With hybrid DFT (HSE06), we obtain for an O vacancy with added H near the interface of nitrided SiO2 on the polar faces of 4H-SiC (0.9 Å into the amorphous SiO2 from interface 1, the Si face, (0001), of 4H-SiC against nitrided SiO2) (remark: one site in one model) a net magnetic moment (spin only) in charge state 0 of 1 μ_B, a d_min of the H atom (bond to Si, q = 0) of 1.461 Å, an IAO partial charge on H (charge state 0) of -0.18 e and a largest Hirshfeld atomic magnetic moment, on Si, in charge state 0 of 0.58 μ_B. Calculations on Ni_W defect in a free-standing 2H-WSe2 monolayer with hybrid DFT (HSE06) (remark: the spin is unsure; such sites, shapes and spins missed their lab check) yield a net spin polarization N_↑ − N_↓ in the -2 charge state of 0.0 μ_B. Calculations on near-interfacial V_O in an amorphous SiO2/InGaZnO4 bilayer, both layers amorphous (distance to interface 2 = 5.3 Å, in a-InGaZnO4, nearest neighbors 2 × In, 2 × Zn) with hybrid DFT (HSE06) (remark: one site in one model) yield a net magnetic moment (spin only) in charge state +2 of 0.00 μ_B and a shortest Zn-In distance across the vacancy in charge state +2 of 3.61 Å. Calculations on H interstitial near the amorphous Al2O3/amorphous InGaZnO4 interface (0.8 Å deep in the amorphous InGaZnO4 measured from interface #1, number of bonds: 1 to O for charge +1 e, 1 to Ga and 1 to Zn for charge -1 e) with hybrid DFT (HSE06) (remark: one site in one model) yield a net magnetic moment (spin only) in charge state -1 of 0.00 μ_B, a d_min of the H atom (bond to Ga, q = -1) of 1.562 Å and an IAO partial charge on H (charge state -1) of -0.22 e. Calculations on Na adatom on free-standing monolayer 2H-MoTe2 with hybrid DFT (HSE06) (remark: the spin is unsure; may be a broken-symmetry spin state; such sites, shapes and spins missed their lab check) yield a net spin polarization N_↑ − N_↓ in the -1 charge state of 0.0 μ_B. With hybrid DFT (HSE06), we obtain for an O vacancy near the interface of monoclinic HfO2(001) on amorphous SiO2 (interface 1, 2.5 Å deep in monoclinic HfO2, 4 bonds to Hf) (remark: one site in one model) a net magnetic moment (spin only) in charge state -1 of 1 μ_B, a d_min(Hf–Hf) across the vacancy, q = -1 of 3.24 Å and a largest Hirshfeld atomic magnetic moment, on Hf, in charge state -1 of 0.32 μ_B. With hybrid DFT (HSE06), we obtain for interstitial H near the interface of SiO2 on Si(001) under 1.5% biaxial tension (distance to interface 1 = 0.4 Å, in a-SiO2, CN(Si) = 1 at q = +1, CN(H) = 1 at q = -1) (remark: one site in one model) a net magnetic moment (spin only) in charge state +1 of 0.00 μ_B, a d_min of the H atom (bond to Si, q = +1) of 1.466 Å and an IAO partial charge on H (charge state +1) of -0.11 e. With hybrid DFT (HSE06), we obtain for an O vacancy with added Cl near the interface of amorphous HfO2 on amorphous In3GaZn2O8 (0.5 Å into the amorphous In3GaZn2O8 from interface 1) (remark: one site in one model) a net magnetic moment (spin only) in charge state +1 of 0.00 μ_B, a d_min of the Cl atom (bond to Zn, q = +1) of 2.235 Å and an IAO partial charge on Cl (charge state +1) of -0.37 e. Calculations on an C atom at an interstitial site inside a suspended 1T-PtSe2 monolayer with hybrid DFT (HSE06) (remark: the same atoms are lower as another defect; such sites, shapes and spins missed their lab check) yield a net spin polarization N_↑ − N_↓ in the +1 charge state of 1 μ_B, a shortest C–Pt bond length, charge state +1 of 1.96 Å, a net Bader charge of C in the +1 charge state of -0.44 e, a net spin polarization N_↑ − N_↓ in the 0 charge state of 0.0 μ_B, a shortest C–Pt bond length, charge state 0 of 1.94 Å and a net Bader charge of C in the 0 charge state of -0.41 e. With hybrid DFT (HSE06), we obtain for an O vacancy with added N near the interface of amorphous HfO2 on amorphous InGaZn4O7 (0.9 Å into the amorphous InGaZn4O7 from interface 2) (remark: one site in one model) a net magnetic moment (spin only) in charge state +2 of 1 μ_B, a d_min of the N atom (bond to O, q = +2) of 1.349 Å, an IAO partial charge on N (charge state +2) of -0.45 e and a largest Hirshfeld atomic magnetic moment, on N, in charge state +2 of 0.67 μ_B. With hybrid DFT (HSE06), we obtain for Al_Mo defect in a free-standing 2H-MoS2 monolayer (remark: such sites, shapes and spins missed their lab check) a net spin polarization N_↑ − N_↓ in the -2 charge state of 1 μ_B, a shortest Al–S bond length, charge state -2 of 2.35 Å and a net Bader charge of Al in the -2 charge state of 2.38 e. Calculations on defect complex of an oxygen vacancy and an added nitrogen atom near the a-Al2O3/a-InGaZn4O7 heterointerface (0.2 Å deep in a-Al2O3, measured from interface 1) with hybrid DFT (HSE06) (remark: one site in one model) yield a net magnetic moment (spin only) in charge state +3 of 2 μ_B, a d_min of the N atom (bond to O, q = +3) of 1.236 Å, an IAO partial charge on N (charge state +3) of -0.12 e and a largest Hirshfeld atomic magnetic moment, on N, in charge state +3 of 1.05 μ_B.